At the PBE level, ordered Hf₀.₂₅Zr₀.₇₅Se₂ (P-42m) shows a volumetric mass density of 6.221 g cm⁻³, an average distance from each atom to its closest neighbor of 2.684 Å, an a of 6.608 Å, a unit-cell edge length c of 6.626 Å and a mean bond length between the Se site and its 2 nearest neighbours of 2.757 Å.
At the PBEsol level, ordered ZnGa₀.₅Al₁.₅O₄ (R-3m) shows a volumetric mass density of 5.000 g cm⁻³, an average distance from each atom to its closest neighbor of 1.930 Å, an a of 5.750 Å, a unit-cell edge length c of 14.24 Å and a mean bond length between the Ga site and its 6 nearest neighbours of 1.984 Å.